compound & symmetry & theory & V/N [Å3/atom] \\
\hline
orthorhombic NaLiBa$_{2}$As$_{2}$ & Ibam & r²SCAN & 28.4 \\